DFT results

We ran harmonic transition-state theory on RPBE//rev-vdW-DF2 on the surface reaction CHCHCHCH(C)O* + O* ⟶ CHCCHCH(C)O* + OH* on the Mo(111) slab and found that its log10 k_fwd (s⁻¹ per site, unit coverages) at 200 °C is -3.1, its log10 k_fwd (s⁻¹ per site, unit coverages) at 300 °C is -0.3, its log10 k_fwd (s⁻¹ per site, unit coverages) at 400 °C is 1.7 and its log10 of the site-normalized backward rate constant in s⁻¹ at unit coverages, 300 °C is 3.2.
When the reaction Ru(C6H6)* + O* → Ru(cyclo[CCHCHCHCHCH])* + OH* on Ru(0001) is calculated with harmonic transition-state theory on rev-vdW-DF2 (remark: this method missed its lab check on barriers), the log10 k_fwd (s⁻¹ per site, unit coverages) at 200 °C is -5.4, the log10 k_fwd (s⁻¹ per site, unit coverages) at 300 °C is -2.2, the log10 k_fwd (s⁻¹ per site, unit coverages) at 400 °C is 0.0 and the log10 of the site-normalized backward rate constant in s⁻¹ at unit coverages, 300 °C is 2.4.